Calculated properties

PBE0-D3(BJ) predicts that gaseous Zr(NHiPr)(NMe2)3 has a dipole moment of 0.37 D, a HOMO energy of -5.68 eV, a computed HOMO-LUMO gap of 5.36 eV, a zero-point energy of 927.1 kJ/mol, a standard entropy at 298 K of 648 J/(mol K) and a harmonic wavenumber of the strongest infrared band of 2958 cm-1.
LAK on r²SCAN geometries gives a Zn atom (bonded to 6 O at 2.03 to 2.37 Å) in amorphous InGaZnO4 generated with a cooling rate of 270 K/ps (sample 4, generated by quenching, no defect introduced) (remark: such values missed their lab check; a learned potential made the glass) a quadrupole coupling C_Q of ⁶⁷Zn of 12.0 MHz.
ωB97M-V//r²SCAN+rVV10 predicts that bis(ethylcyclopentadienyl)ruthenium adsorbed on a full inhibitor layer of trimethoxy(propyl)silane (bound by Si(nPr)(OMe)3 + H* → SiC5H13O2* + CH4O; 2.3 per nm²), less one molecule per cell, on hydroxylated monoclinic ZrO2(-111), with 4.5 bridging OH per nm² (1.33 nm² cell) (remark: not checked against measurements) has a molecular adsorption energy (negative if bound) of -1.39 eV.
RPBE//rev-vdW-DF2 predicts that the reaction Ni(tmeda)Cl* + Al(CH3)2Cl2* → Ni(tmeda)(CH3)Cl* + Al(CH3)Cl2* on Al/Ni-terminated NiAl(110) (tmeda: tetramethylethylenediamine) (remark: this method puts whole depositions too far uphill; a bond is so stretched that an adsorbate may be little more than its pieces) has a reaction energy (each species adsorbed separately) of 0.39 eV.
r²SCAN+rVV10 gives the etch step (*O)2SiF2 + COF2(g) → (*O)SiF3 + *OCOF (COF2 breaking the Si-O back bond) on α-quartz SiO2(0001) with a surface F density of 9.7 nm⁻² (1.44 nm² surface cell) a zero-point correction to the activation barrier (from the adsorbed state) of 0.01 eV, a zero-point correction to the transition-state energy (relative to the separated reactants) of 0.03 eV, a zero-point correction to the adsorption energy before reaction of 0.02 eV and a zero-point correction to the reaction energy (from the separated reactants to the product) of 0.05 eV.
rev-vdW-DF2 predicts that the loss of one O atom from adsorbed MoOF3 to the Mo(321) surface, leaving MoF3* and O* has a Mo-O distance in the transition state (breaking bond) of 2.75 Å, a magnitude of the transition state's imaginary frequency (rigid slab) of 124 cm-1, a net Bader charge on the adsorbate in the transition state of -2.02 e and a zero-point correction to the forward barrier of -0.02 eV.
HSE06 on r²SCAN+rVV10 geometries predicts that a free-standing (101) film of 8 cation layers cut from polar orthorhombic (Pca21) HfO2 (polar axis c, at +1.5% biaxial strain, with 1 × (OH⁻ added on the positive face and H⁺ added on the negative face) per 37 Å² cell) (remark: not checked against measurements; sensitive to the arrangement of H; the k-mesh can miss a band edge) has an electron affinity (from the bulk band edge, polarization's positive face) of 2.46 eV and an electron affinity (from the bulk band edge, polarization's negative face) of 0.62 eV.
optB88-vdW//rev-vdW-DF2 predicts that an adlayer of C2H5 on Pt(111) (1.29 nm² cell) has a mean formation energy per adsorbate (7.0 per nm², against CH4(g) and H2(g)) of 1.08 eV, a mean formation energy per adsorbate (7.8 per nm², against CH4(g) and H2(g)) of 1.31 eV and a mean formation energy per adsorbate (9.3 per nm², against CH4(g) and H2(g)) of 1.73 eV.
HSE06 predicts that the C_i–Al_Si pair in Si (energetically preferred configuration in each charge state) has a change in formation energy at a hydrostatic volume change of -1.5% (charge -1, Fermi level at the valence band top) of 108 meV, a change in formation energy at a hydrostatic volume change of +1.5% (charge -1, Fermi level at the valence band top) of -109 meV, a change in formation energy at -2% biaxial strain in the (001) plane in the most favourable orientation (charge -1, Fermi level at the valence band top) of -286 meV, a change in formation energy at +2% biaxial strain in the (001) plane in the most favourable orientation (charge -1, Fermi level at the valence band top) of -547 meV, a change in formation energy at -1% strain under uniaxial stress along [110] in the most favourable orientation (charge -1, Fermi level at the valence band top) of -173 meV and a change in formation energy at +1% strain under uniaxial stress along [110] in the most favourable orientation (charge -1, Fermi level at the valence band top) of -166 meV.
transition-state theory on CCSD(T)//PBE0-D3(BJ) predicts that the gas-phase reaction TiCp(OMe)3 + NH3 → Ti(NH2)(OMe)3 + CpH (remark: not checked against measurements; the barrier from the reactants' complex may be much higher) has a log10 of the rate per molecule in s⁻¹ under 100 Pa of the co-reactant (200 °C) of -11.6, a log10 of the rate per molecule in s⁻¹ under 100 Pa of the co-reactant (300 °C) of -9.1 and a log10 of the rate per molecule in s⁻¹ under 100 Pa of the co-reactant (400 °C) of -7.3.
transition-state theory on optB88-vdW//r²SCAN+rVV10 predicts that H2O adsorbed on a full inhibitor layer of trimethoxy(propyl)silane (bound by Si(nPr)(OMe)3 + H* → SiC5H13O2* + CH4O; 1.6 per nm²) on amorphous Ta2O5 with 4.7 OH per nm² (1.27 nm² cell) (remark: r2SCAN+rVV10 missed its lab check on layers' densities and losses; one patch of a glass that a learned potential made; the slab has a lower form) has a Arrhenius activation energy of molecular desorption (250 °C) of 0.44 eV, a log10 of the rate constant of molecular desorption in s⁻¹ (150 °C) of 10.2, a log10 of the rate constant of molecular desorption in s⁻¹ (250 °C) of 11.3, a log10 of the rate constant of molecular desorption in s⁻¹ (350 °C) of 11.9 and a log10 of the rate constant of molecular desorption in s⁻¹ (450 °C) of 12.4.
r²SCAN+rVV10 predicts that zinc blende Al0.83Sc0.17N doped with 8.33% Lu on the cation sites (zero external stress, random alloy modelled by one Al36Sc8Lu4N48 SQS) (remark: not checked against measurements) has a lattice constant a of 4.508 Å.